First-principles data

When HfSr2Se4 (Pbam, orthorhombic) is calculated with PBEsol, the compression modulus is 48 GPa.
When BiAgK2Rb3Sb (R3m, rhombohedral) is calculated with revPBE0, the compression modulus is 13 GPa.
When LiIrS2 (P-3m1) is calculated with HISS, the compression modulus is 86 GPa.
When La2PtTe (R-3m) is calculated with HSE06, the compression modulus is 61 GPa.
When Ag2PdNiO4 (P2/m, monoclinic) is calculated with PET-OMAD-S (machine-learned potential), the compression modulus is 130 GPa.
When V3WRu2 (P4/mmm) is calculated with PBEsol, the compression modulus is 272 GPa.
When GaNi2Co (P4/mmm, tetragonal) is calculated with MACE-MPA-0 (machine-learned potential), the compression modulus is 168 GPa.
When ZnPtLa (P-6m2, hexagonal) is calculated with PBEsol, the compression modulus is 92 GPa.
We ran PET-OMat-S (machine-learned potential) on Ni2MgSi2 (I4/mmm, tetragonal) and found that its compression modulus is 122 GPa.
When AlNaS2 (C2/c, monoclinic) is calculated with PBEsol, the compression modulus is 24 GPa.
When Hg2SiGeP4 (I-4, tetragonal) is calculated with PET-OMat-S (machine-learned potential), the compression modulus is 69 GPa.
We ran PET-OMat-S (machine-learned potential) on Al2Cd4AsPN8 (Pm, monoclinic) and found that its compression modulus is 144 GPa.
When Bi4As2SeS3 (Cm, monoclinic) is calculated with PBEsol, the compression modulus is 40 GPa.
We ran PET-MAD-S 1.6 (machine-learned potential) on Mg2NaCsSbAs (Imm2, orthorhombic) and found that its compression modulus is 21 GPa.
When Nb2MoCN2 (I4/mmm, tetragonal) is calculated with PBEsol, the compression modulus is 318 GPa.
We ran PET-OMAD-S (machine-learned potential) on Mo2Ti3Nb4 (P-3m1, trigonal) and found that its compression modulus is 150 GPa.
We ran PBEsol on YCaSe2 (R-3m, rhombohedral) and found that its compression modulus is 68 GPa.
We ran r2SCAN on AlYN2 (C2/m, monoclinic) and found that its compression modulus is 131 GPa.
We ran PBEsol on MgCr4 (I4/m, tetragonal) and found that its compression modulus is 189 GPa.
We ran PBEsol on MnPdNi4 (F-43m) and found that its compression modulus is 191 GPa.
When CuIrCa (Imma, orthorhombic) is calculated with PBEsol, the compression modulus is 127 GPa.
We ran PET-MAD-S 1.6 (machine-learned potential) on AgAuCuTaTe4 (P222) and found that its compression modulus is 28 GPa.
We ran r2SCAN on Al2PtRhTi2 (P-6m2, hexagonal) and found that its compression modulus is 171 GPa.
When Al3RhRu3Ta (Amm2, orthorhombic) is calculated with MACE-MPA-0 (machine-learned potential), the compression modulus is 242 GPa.
We ran PET-OMat-S (machine-learned potential) on Li2Be2PAs (P4mm) and found that its compression modulus is 57 GPa.
When AuPd3Fe2 (P4/mmm, tetragonal) is calculated with SevenNet-l3i5 (machine-learned potential), the compression modulus is 188 GPa.
When W3Ta2Ti (P4/mmm, tetragonal) is calculated with PBEsol, the compression modulus is 239 GPa.
We ran MACE-MPA-0 (machine-learned potential) on AgCuBeGeTe4 (I-4, tetragonal) and found that its compression modulus is 44 GPa.
We ran PBEsol on In2CuSbSe2 (I-4m2, tetragonal) and found that its compression modulus is 54 GPa.
When Mg3TlN (Pm-3m) is calculated with PBEsol, the compression modulus is 74 GPa.
We ran PET-OMat-S (machine-learned potential) on Hf4GaGeC2 (P-6m2) and found that its compression modulus is 139 GPa.
We ran PET-OMAD-S (machine-learned potential) on SnAlTi6 (P4/mmm, tetragonal) and found that its compression modulus is 106 GPa.